DFT results

| crystal | symmetry | system | experiment | method | remark | result |
|---|---|---|---|---|---|---|
| D019 InTi3 | P63/mmc | (0001) surface, t_film = 9.5 Å | - | DFT (r2SCAN) | - | E_vac − EF 4.29 eV |
| monoclinic Ge2In2O7 | - | (110) surface, t_film = 15.9 Å | - | DFT (PBE) | - | EA 5.90 eV |
| Ca2P | R-3m | - | - | PET-MAD-S 1.6 (machine-learned potential) | - | formation energy -1.03 eV atom⁻¹ |
| Cl3Sc | R-3 | Se(Cl), doped at 1 in 24, biaxially strained by +1.5% in the (0001) plane | - | r²SCANh | doubtful | calculated widest DOS gap near the Fermi level EF 2.091 eV |
| GeSnTe2 | R3m | (11-20) surface, t_film = 6.4 Å | - | SevenNet-l3i5 (machine-learned potential) | - | surface energy per unit area 0.32 J m-2 |
| Co2NiSi6 | Immm | (001) surface, t_film = 5.6 Å | - | WC | - | E_vac − EF 4.76 eV |
| Mg3O4Zn | P3m1 | (11-20) surface, t_film = 8.2 Å | - | DFT (PBE) | - | calculated energy gap 2.25 eV |
| zinc-blende TeZn | - | (110) surface, t_film = 10.6 Å | bulk TeZn (cubic, F-43m): band gap = 2.26 eV (300 K) | DFT-LDA | - | calculated energy gap 1.66 eV |
| Cl8Li2MnNa4 | I4/mmm | - | - | hybrid DFT (HSE06) | - | calculated energy gap 5.34 eV |
| GeO4Si | C2221 | - | - | DFT-LDA | - | bulk modulus 21 GPa |
| gray As | - | neutral He(i), 32-atom host supercell, chemical potentials taken from the elemental phases | - | WC | doubtful: it includes the strain energy of another functional's geometry | formation enthalpy 1.46 eV |
| Se2SnZn | R3m | - | - | PBE0@PBE | - | calculated minimum direct energy gap 1.345 eV |